## bare (10-10) face of beta-Si<sub>3</sub>N<sub>4</sub>, Cl atom (bonded to Si of the surface) of reacted SiMe3Cl (split into C3H9Si (on N) and Cl (on Si)), coverage 0.76 × 10¹⁴ cm⁻²
r²SCAN+rVV10 results
remark: other products may be lower
bond length between adsorbate Cl and surface Si: 2.05 Å
height along the surface normal, measured from the adsorbate-free slab's topmost heavy atom: 2.4 Å

## Cl-terminated Si(100)-(2×1) (one Cl per dimer atom), surface Cl atom (bonded to Si, and to Al of the adsorbate; 0.2 Å below the adsorbate-free surface's top heavy atom) beside intact adsorbed AlHMe2, coverage 0.85 × 10¹⁴ cm⁻²
r²SCAN+rVV10 results
remark: at best metastable, as a reacted form is lower
interatomic distance between bonded Cl and Si atoms: 2.13 Å
r(Cl_surf–Al_ads): 2.53 Å

## HfO<sub>2</sub> (amorphous, 6.7 surface OH per nm²), Cl atom (bonded to Si, and to Hf of the surface; one of 2 alike) of intact adsorbed SiMeCl3, coverage 0.84 × 10¹⁴ cm⁻²
r²SCAN+rVV10 results
remark: one small patch, and a learned potential made the glass; at best metastable, as a reacted form is lower; a bond of the surface opens
interatomic distance between bonded Cl and Si atoms: 2.34 Å
bond length between adsorbate Cl and surface Hf: 2.76 Å
height along the surface normal, measured from the adsorbate-free slab's topmost heavy atom: 1.2 Å